DFT results

With DFT-HSE06, we obtain for GeSi4C5 in Cm an energy of formation of 0.68 eV/atom.
With AM05, we obtain for Au6As2O6SeS in R3 a hole mass (harmonic mean over directions) of 1.134 m_e.
Calculations on Pb2Hg2S3Se in R-3m with r²SCAN+rVV10 yield a density of states within about 0.2 eV of the Fermi level of 0.056 states/eV per atom.
Calculations on NiSnGe in F-43m with DFT-r2SCAN yield an electron-phonon coupling constant λ of 0.351 and an electrons' mean free path at 300 K of 10.37 nm.